First-principles data

Crystal  Space group  Case  Theory  Remark  Result
Ti6CoSb2  P-62m  neutral Sb-on-Ti antisite (14-fold site), 27-atom cell  r2SCAN  doubtful: the result may have an error that comes from the set-up or the analysis  mean outward shift of the defect site's first shell of neighbours 0.194 Å
Ga2Al6As5Sb3  #8  neutral missing As atom (v(As)) (site 3 of 5), cell size N_atoms = 32  r2SCAN  -  mean outward shift of the defect site's first shell of neighbours -0.143 Å; largest shift of a host atom 0.493 Å
GeSeTe  #5  neutral missing Se atom (v(Se)), cell size N_atoms = 36  PBEsol  -  mean outward shift of the defect site's first shell of neighbours -0.465 Å; largest shift of a host atom 0.570 Å
CoNiCu  #99  neutral Cu on the Co site (Cu(Co)) (next to 4 Co, 4 Cu and 4 Ni), cell size N_atoms = 54  r2SCAN  -  mean outward shift of the defect site's first shell of neighbours 0.016 Å; largest shift of a host atom 0.052 Å
Mg2LaAg  #216  neutral Mg on the La site (Mg(La)), cell size N_atoms = 64  r2SCAN  -  mean outward shift of the defect site's first shell of neighbours -0.334 Å; largest shift of a host atom 0.342 Å
In3P2As  #5  neutral missing P atom (v(P)) (site 2 of 3), cell size N_atoms = 36  r2SCAN  -  mean outward shift of the defect site's first shell of neighbours -0.280 Å; largest shift of a host atom 0.461 Å
K2SnSeTe  #2  neutral missing K atom (v(K)) (6-fold site), cell size N_atoms = 30  r2SCAN  -  mean outward shift of the defect site's first shell of neighbours 0.040 Å; largest shift of a host atom 0.162 Å
Zr4CuC2N  R-3m  neutral Cu-on-N antisite, 32-atom cell  r2SCAN  -  mean outward shift of the defect site's first shell of neighbours 0.130 Å; largest shift of a host atom 0.130 Å
Zr2Sn  #62  neutral missing Zr atom (v(Zr)) (site 1 of 2), cell size N_atoms = 24  r2SCAN  -  mean outward shift of the defect site's first shell of neighbours -0.029 Å; largest shift of a host atom 0.146 Å
Pd2AgS3  #164  neutral missing S atom (v(S)), cell size N_atoms = 36  r2SCAN  -  mean outward shift of the defect site's first shell of neighbours -0.659 Å; largest shift of a host atom 2.376 Å
Ca2InGaN2  #99  neutral Ga on the N site (Ga(N)) (next to 1 Ga), cell size N_atoms = 24  r2SCAN  -  mean outward shift of the defect site's first shell of neighbours 0.507 Å; largest shift of a host atom 0.507 Å
Ba2Ag4InSn3  #115  neutral In on the Ba site (In(Ba)), cell size N_atoms = 30  r2SCAN  -  mean outward shift of the defect site's first shell of neighbours -0.020 Å; largest shift of a host atom 0.103 Å
ScAgSe2  #113  neutral missing Sc atom (v(Sc)), cell size N_atoms = 32  r2SCAN  -  mean outward shift of the defect site's first shell of neighbours 0.102 Å; largest shift of a host atom 0.234 Å
NaAsS2  #9  neutral missing Na atom (v(Na)), cell size N_atoms = 32  r2SCAN  -  mean outward shift of the defect site's first shell of neighbours 0.007 Å; largest shift of a host atom 0.085 Å
ZrPtIn  #216  neutral Pt on the In site (Pt(In)), cell size N_atoms = 24  r2SCAN  -  mean outward shift of the defect site's first shell of neighbours 0.040 Å; largest shift of a host atom 0.065 Å
TiWCo8Al2  #156  neutral Ti on the Co site (Ti(Co)) (site 2 of 4), cell size N_atoms = 36  r2SCAN  -  mean outward shift of the defect site's first shell of neighbours 0.037 Å; largest shift of a host atom 0.076 Å
Zr3NbC2N2  #187  neutral missing C atom (v(C)), cell size N_atoms = 32  r2SCAN  -  mean outward shift of the defect site's first shell of neighbours 0.022 Å; largest shift of a host atom 0.121 Å
CaTa2O6  #12  neutral missing Ca atom (v(Ca)), cell size N_atoms = 36  HSE06  -  mean outward shift of the defect site's first shell of neighbours 0.227 Å; largest shift of a host atom 0.311 Å
InGa3Al3N7  R3m  neutral Ga vacancy (site 1 of 3), 42-atom cell  r2SCAN  -  mean outward shift of the defect site's first shell of neighbours 0.224 Å; largest shift of a host atom 0.234 Å
TaPd6Zn  P4/mmm  neutral Pd-on-Ta antisite, 32-atom cell  r2SCAN  -  mean outward shift of the defect site's first shell of neighbours 0.034 Å; largest shift of a host atom 0.044 Å
Pd4Ag3Te  #139  neutral missing Pd atom (v(Pd)), cell size N_atoms = 32  r2SCAN  -  mean outward shift of the defect site's first shell of neighbours -0.036 Å; largest shift of a host atom 0.119 Å
Si6CGe5  #21  neutral missing Si atom (v(Si)) (next to 4 Ge), cell size N_atoms = 24  PBEsol  -  mean outward shift of the defect site's first shell of neighbours -0.296 Å; largest shift of a host atom 0.453 Å
Sr2Zn3Ga4Ge  #115  neutral Sr on the Zn site (Sr(Zn)) (4-fold site), cell size N_atoms = 30  r2SCAN  -  mean outward shift of the defect site's first shell of neighbours 0.324 Å; largest shift of a host atom 0.355 Å
Rb2CaThSe4  #10  neutral missing Th atom (v(Th)), cell size N_atoms = 32  r2SCAN  -  mean outward shift of the defect site's first shell of neighbours 0.096 Å; largest shift of a host atom 0.214 Å
Pt6NiZn2  Fmmm  neutral Pt vacancy (next to 1 Ni, 8 Pt and 3 Zn), 27-atom cell  r2SCAN  -  mean outward shift of the defect site's first shell of neighbours -0.045 Å; largest shift of a host atom 0.074 Å
MoPt2Si3  #26  neutral missing Pt atom (v(Pt)) (10-fold site), cell size N_atoms = 24  r2SCAN  -  mean outward shift of the defect site's first shell of neighbours -0.060 Å; largest shift of a host atom 0.168 Å
Hg2Zn2STe3  #8  neutral Te on the Hg site (Te(Hg)) (next to 2 S and 2 Te), cell size N_atoms = 32  r2SCAN  -  mean outward shift of the defect site's first shell of neighbours 0.047 Å; largest shift of a host atom 0.840 Å
Pb4Sn4Se3Te5  #8  neutral Se on the Te site (Se(Te)) (site 1 of 4), cell size N_atoms = 32  r2SCAN  -  mean outward shift of the defect site's first shell of neighbours -0.082 Å; largest shift of a host atom 0.150 Å
Sc4IrCu2Zn  #166  neutral missing Zn atom (v(Zn)), cell size N_atoms = 32  r2SCAN  -  mean outward shift of the defect site's first shell of neighbours 0.010 Å; largest shift of a host atom 0.109 Å
ordered Sn0.3Si0.7  #44  neutral missing Sn atom (v(Sn)) (site 2 of 3), cell size N_atoms = 30  r2SCAN  -  mean outward shift of the defect site's first shell of neighbours -0.448 Å; largest shift of a host atom 0.575 Å
ordered TaSe1.5Te0.5  #187  neutral missing Se atom (v(Se)) (site 2 of 3), cell size N_atoms = 36  r2SCAN+D3(BJ)  -  mean outward shift of the defect site's first shell of neighbours 0.444 Å; largest shift of a host atom 1.580 Å
AgCuNiSn  P21/m  neutral Sn vacancy, 32-atom cell  r2SCAN  -  mean outward shift of the defect site's first shell of neighbours -0.293 Å; largest shift of a host atom 2.543 Å